Simulation summary

formula, method, remark, result
Na(100)/Ru5Si3(010) interface, r2SCAN+rVV10, -, work of separation 1.53 J/m2; smallest cross-interface atomic separation 2.87 Å; Φ(film) − Φ(substrate) -2.06 eV
body-centered cubic W(110)/Sr2PdO3(001) interface, r2SCAN+rVV10, this method failed a lab check: work of separation, work of separation 1.60 J/m2
TiN(100)/BeTe(100) interface, r2SCAN+rVV10, this method failed a lab check: work of separation, work of separation 1.17 J/m2
CsAuCl3(001)/CaWO4(001) interface, r2SCAN+rVV10, -, work of separation 0.227 J/m2; smallest cross-interface atomic separation 3.02 Å; interfacial dipole shift -0.953 eV
NbAs2(20-1)/Ti9Se2(010) interface, r2SCAN+rVV10, -, work of separation 2.33 J/m2; smallest cross-interface atomic separation 2.50 Å; Φ(film) − Φ(substrate) 1.04 eV
Ba2ZnSb2(110)/Ca3BN3(100) interface, r2SCAN+rVV10, -, work of separation 0.771 J/m2; smallest cross-interface atomic separation 2.59 Å; interfacial dipole shift 0.729 eV
Cmc21 Si2N2O(010) on P-4m2 HgCdTe2(001) [zincblende (100)], r2SCAN+rVV10, -, work of separation 0.631 J/m2; smallest cross-interface atomic separation 2.18 Å; interfacial dipole shift 1.42 eV
BAs(111)B/HfSiO4(100) interface, r2SCAN+rVV10, -, work of separation 0.903 J/m2; smallest cross-interface atomic separation 1.35 Å; interfacial dipole shift 1.19 eV